Calculated properties

Si2As2H7 (space group #2) by DD-RSH-CAM with spin-orbit coupling -> calculated DD-RSH-CAM minimum direct gap minus fundamental gap 0.17 eV
YScO3 (space group Pnma) by DD-RSH-CAM with spin-orbit coupling -> calculated DD-RSH-CAM minimum direct gap minus fundamental gap 0.07 eV
Ti5N4 (space group P-1) by r²SCAN -> shear modulus 151 GPa, modulus of elasticity 373 GPa [observed: TiN0.8 (alloy, Fm-3m): Young's modulus = 408 GPa (film, 298 K, approximate composition, 5 um magnetron-sputtered coating on steel, nanoindentation)]
Mo16Ga5Al7B16 (space group Cmm2) by r²SCAN -> cell volume per atom 11.3 Å³/atom